compound, symmetry, system, expt., method, remark, work function φ [eV]
Pt8Sb(110) surface, I4/mmm, film 11.9 angstroms in thickness, -, DFT-r2SCAN, -, 5.56
MgPtAgGa, F-43m, "(110) surface, 4.5 Å film", -, HISS, -, 3.65
ScZr2Zn6, P6/mmm, "(10-10) surface, 12.8 Å film", -, DFT-HSE06, -, 4.44
Ti2V2C3N(11-20) surface, R-3m, film 7.4 angstroms in thickness, -, DFT-HSE06, -, 3.91
Mg3ZrAu2, Pmc21, "(110) surface, 8.1 Å film", -, DFT-PBEsol, -, 3.71
Sc5Au4In(101) surface, P4/mmm, film 13.2 angstroms in thickness, -, DFT (LDA), -, 3.86
Fe(111) surface, Fm-3m, film 7.9 angstroms in thickness, "Fe (bcc, Im-3m): work function = 4.81 eV (single crystal, (111) face, photoemission)", DFT-HSE06, doubtful, 4.83
hexagonal Ti3Sn(10-11) surface, -, film 10.3 angstroms in thickness, -, HISS, -, 3.45
WRu2(001) surface, I41/amd, film 11.7 angstroms in thickness, -, DFT-r2SCAN, -, 4.94
Co2PtAl3, -, "(110) film, about 8 Å thick (on the ordered crystal's own axes)", -, DFT-r2SCAN, doubtful, 5.02
WCu4Al3, -, "(110) film, ca. 8 Å thick, outermost aluminum exchanged for tantalum", -, DFT-r2SCAN, -, 4.19
Ag4Cu3, C2/m, "(001) surface, 22.6 Å film", -, SCAN+rVV10, doubtful, 4.34